Computed values

Calculations on a freestanding 0.68-nm-thick (111)-oriented thin film of Pt (Fm3̄m, no. 225) (3 atomic layers, 300 K, current along [10-1]) with PBEsol + non-self-consistent spin-orbit coupling (remark: not checked against measurements) yield a ballistic conductance per width (Fermi level shifted by -0.2 eV) of 14.7 G₀/nm, a ballistic conductance per width (Fermi level shifted by -0.1 eV) of 14.4 G₀/nm, a ballistic conductance per width (Fermi level shifted by +0.1 eV) of 13.7 G₀/nm and a ballistic conductance per width (Fermi level shifted by +0.2 eV) of 14.2 G₀/nm.
With r2SCAN-D4/SMD//B3LYP-D4, we obtain for the oxidation of the Si–H bond in the silicon cluster model SiH(SiH₃)₂–H by HO₂⁻ in aqueous solution (3 further explicit waters, etchant at 1 mol/L, multistep oxidation) (remark: this method missed its lab check) a Gibbs energy of the reactant complex relative to the separated reactants (25 °C) of 26.4 kJ/mol, a Gibbs energy of the first transition state relative to the separated reactants (Si-O forms, 25 °C) of 30.1 kJ/mol, a Gibbs energy of the intermediate relative to the separated reactants (adduct, 25 °C) of 20.1 kJ/mol, a Gibbs energy of the second transition state relative to the separated reactants (H-O forms, Si-H breaks, O-O breaks and H transfer, 25 °C) of 38.6 kJ/mol and a Gibbs energy of the product complex relative to the separated reactants (25 °C) of -411.4 kJ/mol.
Calculations on a single Mn adatom at a B step (with a triangular microfacet) of Cu(111) with DFT (PBEsol) yield an energy at the step's foot relative to the terrace of -0.757 eV.
With ωB97M-V/SMD//B3LYP-D4, we obtain for the aqueous cleavage of the Si-O bond of Si(OH)3-OCH3 (a cluster model of deposited SiO2) by F⁻ (3 further explicit waters, etchant at 1 mol/L, associative path) (remark: this method missed its lab check; the change with temperature is unreliable) a Gibbs energy barrier at 80 °C (largest rise from the reactants or any minimum reached first) of 84.1 kJ/mol and a log10 of the Eyring rate per bond in s⁻¹ (80 °C, 1 mol/L of etchant) of 0.4.
Calculations on reacted GaEt3 (split into C4H10Ga (on O) and C2H5 (on Ga)) on clean amorphous InGaZnO₄ (coverage 0.86 per nm²) with r2SCAN on r2SCAN+rVV10 geometries (remark: one small patch, and a learned potential made the glass; other products may be lower) yield a shift of the vacuum level by the adsorbate (relative to the adsorbate-free surface) of -0.49 eV.
With PBEsol + a wind-force scattering model, we obtain for the Ni solute–vacancy exchange jump into a neighboring Au site of Au (Fm3̄m, no. 225) (2.92 Å jump with fractional vector 0, 0.5, 0.5) (remark: the same calculation in r2SCAN missed its lab check; not relaxed in its magnetic state) an electron-wind coefficient K, the wind's effective charge times the resistivity (negative if pushed along the electron flow) (current along the jump) of -100 μΩ cm.
Calculations on O2 adsorbed on Rh(111) precovered with 4.0 Cl per nm² (1.01 nm² cell) with optB88-vdW//rev-vdW-DF2 (remark: the same calculation in rev-vdW-DF2 missed its lab check on clean surfaces) yield an adsorption energy (negative if bound) of -1.59 eV.
Calculations on Si dangling bond with two Si and one O back bonds near the Si(001)/HfO₂ interface (0.6 Å into the Si from interface 2, the lower (001) face of Si against HfO2, total charge 0, reaction: Si• + H2 → Si-H + H) with LC-ωPBE (remark: one path at one site in one model; the released atom ends up bonded, not free; the same calculation in HSE06 missed its lab check) yield a forward barrier of 0.72 eV, a reverse barrier of 0.63 eV and a reaction energy (final less initial state) of 0.09 eV.
With r2SCAN-D4//PBE0-D3(BJ), we obtain for the gas-phase reaction Al(EtCp) → Al + EtCp (remark: not checked against measurements) a reaction enthalpy at 298 K of 372.7 kJ/mol.
Calculations on Al in place of Hf at the head-to-tail 90° domain wall on (011) in polar orthorhombic (Pca21) Hf0.5Zr0.5O2 (a twin that exchanges b and c, by the operation (a,c,b), cations ordered in planes that alternate along a, charge -1, defect at (0, 0, 0) of the non-polar parent's cell, one defect per 75 Å² of wall, wall moving with oxygen staying in its cation tetrahedron) with r2SCAN on r2SCAN+rVV10 geometries (remark: not checked against measurements; the periodic cell distorts the wall's potential step; the wall slides freely from some places; uncorrected for its images' field, which can attract the wall) yield a highest overall climb for the wall to pass the defect (easier direction) of 0.313 eV and a highest overall climb for the wall to pass the defect (harder direction) of 0.359 eV.
With r2SCAN with a full core hole, we obtain for the mean spectrum of 8 random O atoms in In-Ga-Zn oxide (amorphous, 5:1:3 metal atomic ratio) (defect-free, quenched sample 1, 1 eV broadening, energy scale calibrated to ZnO's measured peak) (remark: not checked against measurements; a learned potential made the glass) a peak cross-section of the O K-edge absorption (1st of 2 peaks) of 0.97 Mb and a peak cross-section of the O K-edge absorption (2nd of 2 peaks) of 0.73 Mb.
Calculations on amorphous TiO₂ with one added Mo atom (charge +6, mean over cells) with PBEsol on r2SCAN geometries (remark: not checked against measurements; a learned potential made the glass; a saddle is unconfirmed; a lower path may be missing) yield a barrier to migrate 10 Å from its lowest site of 5.15 eV.